Calculated properties

LAK ΔSCF on r²SCAN geometries predicts that an O atom (neighbours Ga at 1.82 Å (which has 4 O), Zn at 1.90 Å (4 O), In at 2.16 Å (5 O); 2.71 Å from the defect) at interstitial H (charge -1; as H on metal; nearest metals Zn at 1.7 Å, Zn at 1.7 Å, Ga at 2.8 Å, Zn at 3.0 Å and In at 3.1 Å) in amorphous multicomponent oxide with In, Ga and Zn cations in a mole ratio of 5:1:6 (remark: not checked against measurements; a learned potential made the glass; usually not the lowest form at this charge; without the cell's charged background, about 0.2 eV higher per unit of positive charge) has an O 1s core-level shift (CLS) from the mean O binding energy in the pristine film of -0.25 eV.

r²SCAN molecular dynamics predicts that one impact of a neutral 6.8 eV Xe atom on uncovered Pt(111) substrate (45° off-normal incidence, aimed along a line 1.72 Å from one top-layer Pt atom and 1.99 Å from another, substrate temperature 0 K) (remark: one trajectory, not a mean) has a final kinetic energy E_k of the atoms left behind after a 417 fs simulation of 0.75 eV, a net potential energy gained by the end of the 417 fs simulation of 0.94 eV and a final energy loss to the surrounding solid through damping after 417 fs of 0.49 eV.

HSE06 on r²SCAN geometries gives As substituting for Ge at the 90° Shockley partial in cubic Ge (space group Fd-3m, No. 227) (Burgers vector 1/6⟨112⟩, line along ⟨110⟩, glide plane (111), core structure: glide set, with the double-period reconstruction, one defect per 16.1 Å of line) (remark: the same calculation in r2SCAN missed its lab check in Si; an electronic state is unsure) a defect–dislocation binding energy at E_F = E_V + 0.04 eV, positive for attraction of 0.23 eV and a defect–dislocation binding energy at E_F = E_V + 0.61 eV, positive for attraction of 0.33 eV.

r²SCAN+rVV10 predicts that single Al adatom on a free-standing pristine 1H-MoSe2 monolayer (adatom at its adsorption site, supercell with 81 sheet atoms) (remark: the spin state depends on the k-mesh) has an E_HOMO vs. vacuum level on the side with the atom of -3.98 eV and an E_LUMO − E_vac (atom side) of -3.88 eV.

LDA gives a 4-layer stack of BN in Ab Bc Ab Bc stacking (sites lettered from the bottom, anions in capitals) (remark: not checked against measurements) a theoretical band gap of 4.20 eV.

r2SCAN predicts that aluminum interstitial in amorphous Al2SiO5 (averaged over cells with only the lowest-energy site of each counted) (remark: not checked against measurements; a learned potential made the glass) has a (+/0) charge transition level above the VBM of 3.87 eV.

HSE06 gives Ir_i in monoclinic HfO2 (overall spin moment 1 μB when the defect charge is +4, 0 μB when it is +3) (remark: an unsure charge correction; such values missed their lab check) a relaxation energy in charge state +4, from the equilibrium geometry of charge state +3 of 0.84 eV, a Huang–Rhys factor for lattice relaxation after the charge-state change +3 → +4, evaluated in charge state +4 of 18, a ħΩ (charge +4, +4/+3 configuration coordinate) of 38 meV, a relaxation energy in charge state +3, from the equilibrium geometry of charge state +4 of 0.87 eV, a Huang–Rhys factor for lattice relaxation after the charge-state change +4 → +3, evaluated in charge state +3 of 19 and a ħΩ (charge +3, +4/+3 configuration coordinate) of 37 meV.

r²SCAN+rVV10 gives the band of the Si-H stretch of SiH bonded to three O (8 modes per cell) on α-cristobalite SiO2(101) with 4.9 Si-H per nm² (simulation cell of 1.6 nm²) a ⟨d⟩ of the stretching bonds of 1.468 Å and an interatomic force constant along the bond axis, from the Cartesian Hessian of 17.7 eV/Å².

LDA gives wurtzite GaN doped with 25% Sc on the cation sites, with the dopants aligned in continuous columns along the c axis (Ga36Sc12N48 cell at zero stress, uniform ferroelectric switching through the h-BN-like structure) (remark: not checked against measurements) a polarisation switching barrier of 262.0 meV per formula unit and an energy of the switched state relative to the initial state, with the dopant sites unchanged of -0.1 meV per formula unit.

r²SCAN-D4//PBE0-D3(BJ) gives the gas-phase reaction GeH3(NHtBu) → GeH3(NH2) + Me2C=CH2 (remark: not checked against measurements) a one-step activation enthalpy at 298 K of 264.3 kJ mol⁻¹.

r2SCAN predicts that Si on Al's site in V2AlC (space group P63/mmc) (remark: not checked against measurements) has a solution energy of Si relative to bulk Si and bulk Al of 0.07 eV.

CCSD(T)//ωB97X-D3(BJ) gives the gas-phase dissociative ionization e⁻ + AlH(iBu) → Al(iBu) + H⁺ + 2 e⁻ (remark: not checked against measurements) a 0 K thermochemical threshold energy of 15.60 eV.

scalar-relativistic ωB97M-V gives a single gas-phase pair of neutral Sn and I atoms (zero of energy at infinitely separated atoms, lowest electronic state obtained) (remark: not checked against measurements) an interaction energy ΔE_int at 0.8 Å of 763.0 eV, an interaction energy ΔE_int at 0.9 Å of 486.5 eV, an interaction energy ΔE_int at 1 Å of 309.6 eV, an interaction energy ΔE_int at 1.1 Å of 199.5 eV, an interaction energy ΔE_int at 1.2 Å of 131.1 eV and an interaction energy ΔE_int at 1.3 Å of 87.68 eV.

r2SCAN gives an isolated 0.45 nm thick (100) slab of cubic NiSi2 (space group Fm-3m, No. 225) (3 atomic layers thick, Si-terminated top and bottom, current in the [001] direction at 300 K) (remark: not checked against measurements) a Sharvin conductance per unit width of 8.59 G₀/nm, a conductance per unit cross-section in the ballistic limit of 1.48 ×10¹⁵ S/m², a per-area ballistic conductance ratio (G/A)/(G/A)_bulk of 2.84 and a fraction of bulk conductivity at the same constant scattering time of 3.91.

ωB97M-V//ωB97X-D3(BJ) gives gaseous MoCp(allyl)⁺ (quartet, cation of: (allyl)(cyclopentadienyl)molybdenum) (remark: a ground state's spin is unsure) a ΔE_elec (doublet − quartet) of 0.04 eV.

BEEF-vdW + harmonic transition-state theory on rescaled rev-vdW-DF2 geometries and vibrations gives diffusion of subsurface N toward the Cu(100) surface (1.7 N atoms/nm², from the most stable subsurface site within 2.15 Å of the surface to the most stable surface site) a decimal logarithm of the rate constant k in reciprocal seconds at 200 °C of 12.4, a decimal logarithm of the rate constant k in reciprocal seconds at 300 °C of 12.5 and a decimal logarithm of the rate constant k in reciprocal seconds at 400 °C of 12.6.